Q: What does DFT-r2SCAN give for LaNiGe (P63/mmc)?
A: The cell length a is 4.133 Å and the lattice parameter c is 8.620 Å.

Q: What does DFT-r2SCAN give for a neutral Ta vacancy (next to 3 C and 3 N) in TaNbCN (P3m1) (48-atom cell, from the pure elements)?
A: The E<sub>f</sub> is 3.42 eV.